PbS$_2$O$_8$ (C2/m, #12) by LDA -> formation energy from the elements -1.39 eV/atom
AgCuAlInTe$_4$ (I$\bar{4}$, #82) by HSE06 -> formation energy from the elements -0.45 eV/atom
BiSF (Pnma, #62) by rev-vdW-DF2 -> formation energy from the elements -1.40 eV/atom
C4H14Br2CoN2O6 (P21/c) by PBEsol -> formation energy from the elements -0.73 eV/atom
BaAg$_2$SnTeS$_2$Se (P1, #1) by optB88-vdW (remark: doubtful: it includes the strain energy of another functional's geometry) -> formation energy from the elements -0.75 eV/atom
VSn$_2$S$_6$ (R$\bar{3}$, #148) by HSE06+D3(BJ) (remark: doubtful: a missing or small moment may come from starting with too little spin, or none) -> formation energy from the elements -0.64 eV/atom
CrPd$_5$Cu$_2$ (I4/mmm, #139) by PBEsol (remark: not the ground state) -> formation energy from the elements -0.07 eV/atom
Ir7Ge2Si2 (P3m1) by r²SCAN -> formation energy from the elements -0.15 eV/atom
ordered ZnS$_{0.25}$Se$_{0.5}$Te$_{0.25}$ (R3m, #160) by PET-MAD-S 1.6 (machine-learned potential) -> formation energy from the elements -0.80 eV/atom
Li3LuAs2 (No. 164) by SevenNet-l3i5 (machine-learned potential) -> formation energy from the elements -0.97 eV/atom
stannite-type Cu$_2$ZnSiTe$_4$ by r²SCAN -> formation energy from the elements -0.23 eV/atom
C$_5$H$_3$Cl$_2$HgI$_2$P (C2/c, #15) by MACE-MPA-0+D3(BJ) (machine-learned potential) -> formation energy from the elements -0.16 eV/atom